Calculated properties

TASK run on Ag2In2GeO6 in C2/m finished: conduction-band effective mass = 0.39 m_e